Task: estimate the TASK result for an O vacancy with added 2 H near the interface of amorphous Al2O3 on SnO(001) (1.1 Å into the a-Al2O3 from interface 1) (remark: one site in one model; one charge is only metastable; the same calculation in HSE06 missed its lab check).
Answer: +2/0 CTL relative to the SnO VBM -0.84 eV